Computed values

crystal	symmetry	theory	shear modulus [GPa]	Young's modulus [GPa]	Poisson ratio	density [g/cm³]	hydrostatic bulk modulus [GPa]	universal anisotropy index
manganese indium fluoride MnInF4	P-1, no. 2	r2SCAN+U	26.1	71.6	0.37	5.35	88.5	3.1